Calculated properties

GeSi2O6 (space group C222) (at 4 GPa) was studied in HSE03, where its computed smallest direct gap equals 6.098 eV.